Computed values

Compound  Symmetry  System  Method  Remark  Result
RuTi  Pm-3m  Na on Ti's site, rich limits set by the pure elements or spontaneous vacancies, ignoring other compounds  RPBE on r2SCAN geometries  not checked against measurements; may not be converged with the cell's size  Na impurity formation energy in the Ru-rich limit, referenced to bulk Na 1.92 eV; Na impurity formation energy in the Ti-rich limit, referenced to bulk Na 3.40 eV
HfC  Fm-3m, cubic  point defect Si_{i}  optB86b-vdW on r2SCAN geometries  not checked against measurements  Si defect formation energy (reference: elemental bulk Si) 5.73 eV
Ti2CN  I4_1/amd, tetragonal  interstitial vanadium, alloy with an ordered atomic arrangement  r²SCAN  not checked against measurements  V defect formation energy (reference: elemental bulk V) 7.42 eV
MoC  P-6m2  Bi on Mo's site, rich limits set by the pure elements or spontaneous vacancies, ignoring other compounds  optB86b-vdW on r2SCAN geometries  not checked against measurements  Bi impurity formation energy in the Mo-rich limit, referenced to bulk Bi 7.57 eV; Bi impurity formation energy in the C-rich limit, referenced to bulk Bi 7.12 eV
interstitially incorporated Mg in amorphous Hf41Si11N48  -  initial guess: largest voids, structure relaxed, mean across sites  RPBE on r2SCAN geometries  not checked against measurements; a learned potential made the glass  formation energy in the Mg-rich limit (bulk Mg reference) 0.63 eV
NbC  Fm-3m, cubic  point defect O_{i}, minimum-energy configuration, O_C plus kicked-out C, O coordination 6 Nb + 1 C, off-lattice host C, μ_O from H2O (reactant) and H2 (product)  r²SCAN  not checked against measurements; the defect's cell may have distorted, which slightly raises its energy  solution energy E_sol excluding zero-point energy 3.82 eV; E_sol (with ZPE) 3.58 eV
Ta2N  P-31m, trigonal  point defect P_{i}, most stable site, P replaces N and kicks it off its lattice site, P bonded to 6 Ta, displaced N off-lattice, P from PH3 releasing H2  r²SCAN  not checked against measurements; the lowest interstitial has a host atom off its site, which may take a high barrier to reach; in the undisturbed crystal it would dissolve less, bind to vacancies more strongly and perhaps move faster  solution energy E_sol excluding zero-point energy 2.33 eV; E_sol (with ZPE) 2.18 eV
interstitially incorporated Rh in amorphous Hf2Si2O5N2  -  q = +3 e, Fermi level in mid-gap, arithmetic mean over the global-minimum sites of the cells  r²SCAN  not checked against measurements; a learned potential made the glass; charge or spin leaves the guest in some cells  formation energy in the Rh-rich limit (bulk Rh reference) 3.77 eV; E_sol (ref. free Rh atom) -1.64 eV
added nickel atom in borosilicate glass with B:Si = 4:15  -  charge state 0, ground-state site in each structural model, averaged over models  r²SCAN  not checked against measurements; the glass is a bond-switching model  formation energy in the Ni-rich limit (bulk Ni reference) 3.22 eV; E_sol (ref. free Ni atom) -1.37 eV
VN  P-6m2, hexagonal  point defect Os_{V}  RPBE on r2SCAN geometries  not checked against measurements  heat of solution of osmium (references: bulk Os and bulk V) 3.63 eV
interstitially incorporated Ir in amorphous WO3  -  q = +3 e, Fermi level in mid-gap, arithmetic mean over the global-minimum sites of the cells  PBEsol on r2SCAN geometries  not checked against measurements; a learned potential made the glass; the glass settled further in some cells  formation energy in the Ir-rich limit (bulk Ir reference) -0.35 eV; E_sol (ref. free Ir atom) -8.72 eV
RuSi  Pm-3m  interstitial Fe  optB86b-vdW on r2SCAN geometries  not checked against measurements  Fe defect formation energy (reference: elemental bulk Fe) 5.39 eV